* BaCo2AsPO8 (space group R3), -3% biaxial strain in the (0001) plane: GGA-PBE lattice constant a 4.756 Å, lattice constant c 25.46 Å, density 4.885 g/cm³, mean distance to the nearest neighbour 1.791 Å, shortest distance from Co to its first shell of neighbours 2.042 Å, longest distance from Co to its first shell of neighbours 2.098 Å
* Li₂Ni₃SbO₈ (space group R-3m, no. 166), +3% biaxial strain in the (0001) plane: GGA-PBE density of states within about 0.4 eV of the Fermi level 0.395 states/eV per atom, spin polarisation near the Fermi level 94.43 %, largest spin moment on one atom 0.771 μB
* LaAlGe (space group I4₁md, no. 109), +0.75% uniaxial strain along [110]: GGA-PBE density of states within about 0.2 eV of the Fermi level 0.244 states/eV per atom, energy relative to the unstrained cell 0.562 meV/atom, uniaxial stress, positive in tension 0.902 GPa
* K₂ZrWO₆ (space group P4/mmm, no. 123): r²SCAN volume 13.3 Å³ per atom
* CuZn₄ (space group C2/m, no. 12): GGA-PBE volume 14.0 Å³ per atom
* SnSi₂O₆ (space group C2, no. 5): rigid-ion Morse (force field) volume 14.8 Å³ per atom
* Zn4S3Se (space group P3m1): GGA-PBE lowest optical phonon at the zone centre (negative if imaginary) 45.51 cm⁻¹
* TiSiC2 (space group P3m1): MACE-MPA-0 (machine-learned potential) elastic constant C44 50.63 GPa
* SiGe₃O₈ (space group Immm, no. 71), +1.5% biaxial strain in the (001) plane: GGA-PBEsol volume 9.3 Å³ per atom
* HfSn₂SiO₈ (space group Cmmm, no. 65), +3% biaxial strain in the (001) plane, other dimensions held: GGA-PBEsol static permittivity 22.0
* rutile IrO₂, -1.5% biaxial strain in the (001) plane: MACE-MPA-0 (machine-learned potential) energy relative to the unstrained cell 6.331 meV/atom, mean in-plane stress, positive in tension -6.289 GPa
* GeSc₂TeS₃ (space group Imm2, no. 44), +3.6% biaxial strain in the (001) plane: LDA lattice constant a 5.524 Å, lattice constant b 5.573 Å, lattice constant c 10.21 Å, density 4.081 g/cm³, mean distance to the nearest neighbour 2.474 Å, shortest distance from Te to its first shell of neighbours 2.795 Å
* NaTaO3 (space group R3c): GGA-PBEsol (remark: without LO-TO splitting) top optical phonon 943 cm⁻¹
* SnSi₆Ge₇ (space group C2, no. 5): GFN1-xTB (tight binding) volume 23.6 Å³ per atom
* Si2GeO6 (space group C222): PBE+D3(BJ) volume 14.6 Å³ per atom
* ZrSe₂ (space group P-3m1, no. 164), at 3 GPa: HSE06 calculated band gap 0.16 eV [measured: ZrSe2 (P-3m1) at ambient pressure: optical gap = 1.2 eV (nominal composition, actually Se-deficient, optical measurements)]